When C on N's site next to Ge on Al's site in wurtzite AlN in P63mc (charge +1, spin 1/2, about Cs symmetry, nucleus: C with 1 Ge at 1.89 Å and 3 Al at 1.97 to 2.10 Å, part of the defect and with the most spin) is calculated with r2SCAN on HSE06 geometries (remark: in a test radical the isotropic part was over 25% off the all-electron value), the isotropic ¹³C hyperfine coupling a is 74.2 MHz and the axial ¹³C hyperfine coupling b (A∥ = a + 2b) is 55.3 MHz.

We ran DFT (r2SCAN) on O diffusion along the Σ7 (321)[-111] symmetric tilt grain boundary in fcc Cu (remark: this method missed its lab check) and found that its migration barrier of the interstitial O (along [-111]) is 0.57 eV and its migration barrier of the interstitial O (along [1-45]) is 0.57 eV.